Co1 Ni4 Zn5 (P4/mmm); r²SCAN; modulus of rigidity: 69.2 GPa; tensile modulus: 182 GPa; Poisson's ratio: 0.31; density ρ: 8.82 g/cm^3; bulk modulus under hydrostatic loading: 164 GPa; universal anisotropy: 2.6
Cl6 K1 Ti2 (C2/m); r2SCAN+U+rVV10; modulus of rigidity: 10.3 GPa; tensile modulus: 26.8 GPa; Poisson's ratio: 0.31; density ρ: 2.38 g/cm^3; bulk modulus under hydrostatic loading: 21.2 GPa; universal anisotropy: 1.4
As4 Ba4 Ga1 (P42/nmc); r2SCAN+rVV10; modulus of rigidity: 17.7 GPa; tensile modulus: 46.4 GPa; Poisson's ratio: 0.31; density ρ: 5.08 g/cm^3; bulk modulus under hydrostatic loading: 40.0 GPa; universal anisotropy: 0.68
Co1 Mg14 O16 V1 (Pmmm); r2SCAN+U; modulus of rigidity: 129 GPa; tensile modulus: 308 GPa; Poisson's ratio: 0.20; density ρ: 3.91 g/cm^3; bulk modulus under hydrostatic loading: 170 GPa; universal anisotropy: 0.09
Ge3 Mn2 Pt1 Sc3 (Amm2); r²SCAN; modulus of rigidity: 68.9 GPa; tensile modulus: 170 GPa; Poisson's ratio: 0.24; density ρ: 7.06 g/cm^3; bulk modulus under hydrostatic loading: 107 GPa; universal anisotropy: 0.15
Ta4Fe4Si7 (I4/mmm); r²SCAN; modulus of rigidity: 132 GPa; tensile modulus: 326 GPa; Poisson's ratio: 0.24; density ρ: 9.69 g/cm^3; bulk modulus under hydrostatic loading: 208 GPa; universal anisotropy: 0.07
bcc Cs; r²SCAN; modulus of rigidity: 0.7 GPa; tensile modulus: 1.8 GPa; Poisson's ratio: 0.34; density ρ: 1.79 g/cm^3; bulk modulus under hydrostatic loading: 1.8 GPa; universal anisotropy: 3.0 [experiment: shear modulus 0.65 GPa (bcc), Young's modulus 1.716 GPa (bcc, 298 K), Poisson's ratio 0.295, density 1.87 g/cm³ (293 K), bulk modulus 2.1 GPa (bcc)]
Cu1 La1 S1 Se2 Sr1 (Cmcm); r2SCAN+rVV10; modulus of rigidity: 27.5 GPa; tensile modulus: 70.5 GPa; Poisson's ratio: 0.28; density ρ: 5.36 g/cm^3; bulk modulus under hydrostatic loading: 53.7 GPa; universal anisotropy: 0.92
Ca2 Pt4 Sb1 Si3 (P-4m2); r²SCAN; modulus of rigidity: 29.6 GPa; tensile modulus: 82.4 GPa; Poisson's ratio: 0.39; density ρ: 9.47 g/cm^3; bulk modulus under hydrostatic loading: 125 GPa; universal anisotropy: 0.78
Y2NiSn2 (C2/m); r²SCAN; modulus of rigidity: 43.0 GPa; tensile modulus: 110 GPa; Poisson's ratio: 0.28; density ρ: 6.78 g/cm^3; bulk modulus under hydrostatic loading: 83.8 GPa; universal anisotropy: 0.25
Ca3 Pt7 Si4 (C2/m); r²SCAN; modulus of rigidity: 60.6 GPa; tensile modulus: 158 GPa; Poisson's ratio: 0.31; density ρ: 11.2 g/cm^3; bulk modulus under hydrostatic loading: 136 GPa; universal anisotropy: 0.20
B4 Gd1 Rh4 (P42/nmc); r²SCAN; modulus of rigidity: 102 GPa; tensile modulus: 268 GPa; Poisson's ratio: 0.32; density ρ: 9.66 g/cm^3; bulk modulus under hydrostatic loading: 241 GPa; universal anisotropy: 0.43
Al3 Cu1 Pd2 Sc3 (P-62m); r²SCAN; modulus of rigidity: 51.8 GPa; tensile modulus: 135 GPa; Poisson's ratio: 0.30; density ρ: 5.31 g/cm^3; bulk modulus under hydrostatic loading: 113 GPa; universal anisotropy: 1.0
Ga1 Sr4 Zn2 (R-3m); r²SCAN; modulus of rigidity: 14.7 GPa; tensile modulus: 36.1 GPa; Poisson's ratio: 0.23; density ρ: 3.88 g/cm^3; bulk modulus under hydrostatic loading: 22.2 GPa; universal anisotropy: 0.05
Ir1 Li1 Mg1 O4 (Imma); r²SCAN; modulus of rigidity: 57.3 GPa; tensile modulus: 145 GPa; Poisson's ratio: 0.27; density ρ: 6.22 g/cm^3; bulk modulus under hydrostatic loading: 102 GPa; universal anisotropy: 0.51
Zr3Pd2CuZn3 (P-62m); r²SCAN; modulus of rigidity: 46.6 GPa; tensile modulus: 125 GPa; Poisson's ratio: 0.35; density ρ: 8.16 g/cm^3; bulk modulus under hydrostatic loading: 136 GPa; universal anisotropy: 1.0
In2 Pd1 Rh2 Zn1 Zr3 (Amm2); r²SCAN; modulus of rigidity: 48.1 GPa; tensile modulus: 129 GPa; Poisson's ratio: 0.34; density ρ: 8.85 g/cm^3; bulk modulus under hydrostatic loading: 136 GPa; universal anisotropy: 0.77
In4 Pd4 Sr3 (I-43m); r²SCAN; modulus of rigidity: 21.9 GPa; tensile modulus: 59.3 GPa; Poisson's ratio: 0.35; density ρ: 6.80 g/cm^3; bulk modulus under hydrostatic loading: 66.7 GPa; universal anisotropy: 0.00
Al2 Ir3 Nb1 (P4/mmm); r²SCAN; modulus of rigidity: 146 GPa; tensile modulus: 369 GPa; Poisson's ratio: 0.27; density ρ: 14.1 g/cm^3; bulk modulus under hydrostatic loading: 263 GPa; universal anisotropy: 0.09
Sc4SiAsTe2 (P2/m); r²SCAN; modulus of rigidity: 49.8 GPa; tensile modulus: 123 GPa; Poisson's ratio: 0.23; density ρ: 4.85 g/cm^3; bulk modulus under hydrostatic loading: 75.8 GPa; universal anisotropy: 0.40
C2 Co1 Th1 (Amm2); r²SCAN; modulus of rigidity: 97.8 GPa; tensile modulus: 252 GPa; Poisson's ratio: 0.29; density ρ: 9.96 g/cm^3; bulk modulus under hydrostatic loading: 193 GPa; universal anisotropy: 0.26
Al1 Cu1 La3 (C2/m); r²SCAN; modulus of rigidity: 15.4 GPa; tensile modulus: 41.0 GPa; Poisson's ratio: 0.33; density ρ: 5.98 g/cm^3; bulk modulus under hydrostatic loading: 38.4 GPa; universal anisotropy: 0.86
C7 Re2 Sc5 (Cmmm); r²SCAN; modulus of rigidity: 118 GPa; tensile modulus: 292 GPa; Poisson's ratio: 0.24; density ρ: 6.63 g/cm^3; bulk modulus under hydrostatic loading: 189 GPa; universal anisotropy: 0.45
Mo2 V1 W5 (I4/mmm); r²SCAN; modulus of rigidity: 140 GPa; tensile modulus: 362 GPa; Poisson's ratio: 0.30; density ρ: 15.6 g/cm^3; bulk modulus under hydrostatic loading: 296 GPa; universal anisotropy: 0.11
Mn11 O21 Ta4 (P-3c1); r2SCAN+U; modulus of rigidity: 51.3 GPa; tensile modulus: 139 GPa; Poisson's ratio: 0.35; density ρ: 6.50 g/cm^3; bulk modulus under hydrostatic loading: 154 GPa; universal anisotropy: 0.31
Cu1 In5 Y3 (P-62m); r²SCAN; modulus of rigidity: 34.8 GPa; tensile modulus: 89.5 GPa; Poisson's ratio: 0.29; density ρ: 6.97 g/cm^3; bulk modulus under hydrostatic loading: 69.6 GPa; universal anisotropy: 0.88
Ba3 O9 Sc2 Zr1 (P-3m1); r²SCAN; modulus of rigidity: 69.0 GPa; tensile modulus: 177 GPa; Poisson's ratio: 0.28; density ρ: 5.54 g/cm^3; bulk modulus under hydrostatic loading: 136 GPa; universal anisotropy: 0.24
Co3 Fe1 Zr4 (I4/mmm); r²SCAN; modulus of rigidity: 66.5 GPa; tensile modulus: 171 GPa; Poisson's ratio: 0.28; density ρ: 7.54 g/cm^3; bulk modulus under hydrostatic loading: 131 GPa; universal anisotropy: 0.08
Ni3 Pt4 W2 (C2/m); r²SCAN; modulus of rigidity: 118 GPa; tensile modulus: 311 GPa; Poisson's ratio: 0.32; density ρ: 17.8 g/cm^3; bulk modulus under hydrostatic loading: 285 GPa; universal anisotropy: 0.74
Sm2SCl4 (C2/c); r²SCAN; modulus of rigidity: 23.3 GPa; tensile modulus: 61.0 GPa; Poisson's ratio: 0.31; density ρ: 4.61 g/cm^3; bulk modulus under hydrostatic loading: 52.5 GPa; universal anisotropy: 0.66
Ba6 Cu3 O11 Y1 (Cm); r²SCAN; modulus of rigidity: 36.0 GPa; tensile modulus: 94.4 GPa; Poisson's ratio: 0.31; density ρ: 5.99 g/cm^3; bulk modulus under hydrostatic loading: 79.7 GPa; universal anisotropy: 0.80
F6 Hg2 Mg2 O1 (Fd-3m); r²SCAN; modulus of rigidity: 39.1 GPa; tensile modulus: 105 GPa; Poisson's ratio: 0.34; density ρ: 7.03 g/cm^3; bulk modulus under hydrostatic loading: 110 GPa; universal anisotropy: 0.01